Q: What does SOGGA11 give for S-site As (next to 2 Ca and 4 Sn) in orthorhombic Sn$_3$CaS$_4$ in Cmmm, No. 65 (1 in 16)?
A: The theoretical gap between filled and empty levels is 0.000 eV.

Task: estimate the PBEsol result for a thin (10-10)-oriented layer of Bi$_2$La$_3$Se (about 12 Å thick (on the ordered crystal's own axes)).
Answer: lattice constant a 4.521 Å, lattice constant b 11.01 Å, mean distance to the nearest neighbour 3.058 Å and height between the outermost atoms 10.61 Å

Task: estimate the PBEsol result for the (101) surface plane of tetragonal ZnPt$_5$Rh$_4$ in P4/mmm, No. 123 (10.8 Å film).
Answer: surface energy 2.4 J/m2

Q: What does rVV10 give for the (001) surface of MgSi2O5 in Cmcm (19.2 Å film) (remark: doubtful: it includes the strain energy of another functional's geometry)?
A: The surface energy is 0.9 J/m2.

Q: What does HISS give for the (010) surface plane of orthorhombic Mg$_2$CaS$_3$ in Immm, No. 71 (5.4 Å film)?
A: The electron affinity is 1.6 eV.

Task: estimate the r²SCAN result for the (110) surface plane of monoclinic TaZrC in C2/m, No. 12 (9.1 Å film).
Answer: mean distance to the nearest neighbour 2.162 Å, distance between the film's outermost nuclei 8.268 Å and shortest distance between two atoms 2.073 Å

Q: What does HISS give for the (010) surface of YSbS3 in P21/m (8.1 Å film)?
A: The electron affinity is 3.7 eV.

Task: estimate the r²SCAN result for Cu-site Mn in monoclinic Cu$_4$Ag in C2/m, No. 12 (1 in 24).
Answer: density of states within about 0.4 eV of the Fermi level 0.289 states/eV per atom, spin polarisation near the Fermi level -7.53 %, net spin moment of the cell 4.294 μB and largest spin moment on one atom 4.117 μB

Q: What does PET-OMat-S+D3(BJ) (machine-learned potential) give for Hg substituting for In (site 2 of 4) in In7AsSb6 in I-4m2 (1 in 14)?
A: The substitution energy is 0.7 eV.

Q: What does HSE06+D3(BJ) give for a neutral vacant Zr site in monoclinic ZrTeSe$_4$ in C2/m, No. 12 (36-atom cell, from the pure elements) (remark: doubtful: it includes the strain energy of another functional's geometry)?
A: The formation energy is 7.0 eV.

Task: estimate the PBEsol result for hexagonal NiMoAs in P-62m, No. 189.
Answer: density of states within about 0.2 eV of the Fermi level 0.802 states/eV per atom, shear modulus (Hill average) 88.51 GPa, Young's modulus (Hill average) 235.5 GPa, elastic constant C11 348.2 GPa, elastic constant C12 181.2 GPa and elastic constant C13 176.0 GPa

Q: What does HSE06 give for monoclinic Pb$_2$SrB$_3$P$_3$O$_{15}$ in C2, No. 5?
A: The density is 5.054 g/cm³, the mean distance to the nearest neighbour is 1.613 Å, the lattice constant a is 11.99 Å, the lattice constant b is 6.920 Å, the lattice constant c is 6.871 Å and the β of the conventional cell is 90.03 °.

Q: What does r2SCAN+D3(BJ) give for a neutral vacant K site in monoclinic AuAgK$_4$P$_2$ in C2/m, No. 12 (32-atom cell)?
A: The net spin moment of the cell is 1 μB and the largest spin moment on one atom is 0.086 μB.

Task: estimate the HSE06 result for a neutral Sr interstitial in Sr2CaMoN4 in Pmn21 (32-atom cell).
Answer: theoretical widest gap near the Fermi level 2.292 eV and theoretical gap between filled and empty levels 0.959 eV

Task: estimate the MACE-MPA-0 (machine-learned potential) result for cubic Cu$_3$CoMo$_4$Nb$_4$Ti$_4$ in P-43m, No. 215.
Answer: volume 15 Å³/atom

Q: What does HSE06 give for the (110) surface plane of tetragonal AuZr$_3$ in P4/mmm, No. 123 (11.3 Å film) (remark: doubtful: it includes the strain energy of another functional's geometry)?
A: The surface energy is 1.7 J/m2.